Calculated properties

## amorphous oxide with a metal composition of In:Ga:Zn = 2:1:3, Ga atom (bonded to 4 O; 3.21 Å from the defect) at an O vacancy holding one H (charge +1; as H on metal; the missing O was bonded to 3 In; nearest metals In at 2.1 Å, In at 2.2 Å, In at 2.6 Å, Ga at 2.7 Å and Ga at 3.2 Å)
DFT-r2SCAN results
remark: not checked against measurements; a learned potential made the glass; without the cell's charged background, about 0.2 eV higher per unit of positive charge; with the core hole its sign may differ
initial-state ΔBE(Ga 1s) vs. the Ga mean in the defect-free film: 0.32 eV
initial-state Ga 1s core-level shift (CLS) from the same atom's binding energy in the pristine structure: 0.15 eV

## amorphous oxide with a metal composition of In:Ga:Zn = 1:2:1, Ga atom (bonded to 5 O; 3.87 Å from the defect) at an O vacancy holding two H (charge 0; as two H on metals; the missing O was bonded to 2 Ga and 1 Zn; nearest metals Ga at 1.7 Å, Zn at 2.6 Å, Ga at 2.6 Å, Ga at 3.1 Å and Ga at 3.1 Å)
DFT-r2SCAN results
remark: not checked against measurements; a learned potential made the glass; includes a lasting rearrangement of the glass; with the core hole its sign may differ
initial-state ΔBE(Ga 1s) vs. the Ga mean in the defect-free film: -0.23 eV
initial-state Ga 1s core-level shift (CLS) from the same atom's binding energy in the pristine structure: -0.08 eV

## In-Ga-O in the amorphous phase (In:Ga at. ratio 1:2), Ga atom (bonded to 4 O; 2.78 Å from the defect) at interstitial H (charge -1; as H on metal; nearest metals Ga at 1.6 Å, In at 2.1 Å, Ga at 2.8 Å, Ga at 2.8 Å and Ga at 2.8 Å)
DFT-r2SCAN results
remark: not checked against measurements; a learned potential made the glass; usually not the lowest form at this charge; without the cell's charged background, about 0.2 eV higher per unit of positive charge; with the core hole its sign may differ
initial-state ΔBE(Ga 1s) vs. the Ga mean in the defect-free film: 0.20 eV
initial-state Ga 1s core-level shift (CLS) from the same atom's binding energy in the pristine structure: -0.15 eV

## Ga-Zn-O in the amorphous phase (Ga:Zn at. ratio 2:1), Ga atom (bonded to 4 O; 1.97 Å from the defect) at an O vacancy with two H 3.4 and 5.8 Å away (charge +2; as one H on metal and a hydroxyl; the missing O was bonded to 2 Ga and 1 Zn; the metals nearest to the vacant site are Ga at 1.7 Å, Ga at 2.0 Å, Zn at 2.2 Å, Ga at 3.3 Å and Zn at 3.4 Å)
DFT-r2SCAN results
remark: not checked against measurements; a learned potential made the glass; includes a lasting rearrangement of the glass; without the cell's charged background, about 0.2 eV higher per unit of positive charge; with the core hole its sign may differ
initial-state ΔBE(Ga 1s) vs. the Ga mean in the defect-free film: 0.51 eV
initial-state Ga 1s core-level shift (CLS) from the same atom's binding energy in the pristine structure: 0.38 eV

## amorphous In-Ga-Zn oxide (In:Ga:Zn = 1:4:1), Ga atom (bonded to 5 O; 3.53 Å from the defect) at an O vacancy (charge 0; the missing O was bonded to 1 In, 1 Ga and 1 Zn; nearest metals Ga at 1.5 Å, In at 1.8 Å, Zn at 2.5 Å, Ga at 3.3 Å and Ga at 3.5 Å)
DFT-r2SCAN results
remark: not checked against measurements; a learned potential made the glass; with the core hole its sign may differ
initial-state ΔBE(Ga 1s) vs. the Ga mean in the defect-free film: 0.15 eV
initial-state Ga 1s core-level shift (CLS) from the same atom's binding energy in the pristine structure: -0.14 eV

## In-Ga-O in the amorphous phase (In:Ga at. ratio 1:5), Ga atom (bonded to 5 O; 3.82 Å from the defect) at an O vacancy (charge 0; the missing O was bonded to 3 Ga; nearest metals Ga at 1.5 Å, Ga at 1.7 Å, Ga at 1.9 Å, Ga at 3.6 Å and Ga at 3.6 Å)
DFT-r2SCAN results
remark: not checked against measurements; a learned potential made the glass; with the core hole its sign may differ
initial-state ΔBE(Ga 1s) vs. the Ga mean in the defect-free film: -0.54 eV
initial-state Ga 1s core-level shift (CLS) from the same atom's binding energy in the pristine structure: -0.12 eV

## a-InGaZnO4 cooled at a rate of 3 × 10¹² K/s, Ga atom (bonded to 4 O; 2.32 Å from the defect) at an O vacancy holding two H (charge 0; as two H on metals; the missing O was bonded to 2 In and 2 Zn; nearest metals In at 2.0 Å, Zn at 2.0 Å, Zn at 2.2 Å, In at 2.7 Å and Ga at 3.3 Å)
DFT-r2SCAN results
remark: not checked against measurements; a learned potential made the glass; with the core hole its sign may differ
initial-state ΔBE(Ga 1s) vs. the Ga mean in the defect-free film: 0.20 eV
initial-state Ga 1s core-level shift (CLS) from the same atom's binding energy in the pristine structure: 0.29 eV

## Ga-Zn-O in the amorphous phase (Ga:Zn at. ratio 1:1), Ga atom (bonded to 4 O; 3.97 Å from the defect) at interstitial H (charge +1; as a hydroxyl; nearest metals Ga at 2.4 Å, Zn at 2.6 Å, Zn at 2.6 Å, Ga at 2.6 Å and Zn at 2.7 Å)
DFT-r2SCAN results
remark: not checked against measurements; a learned potential made the glass; without the cell's charged background, about 0.2 eV higher per unit of positive charge; with the core hole its sign may differ
initial-state ΔBE(Ga 1s) vs. the Ga mean in the defect-free film: 0.43 eV
initial-state Ga 1s core-level shift (CLS) from the same atom's binding energy in the pristine structure: 0.04 eV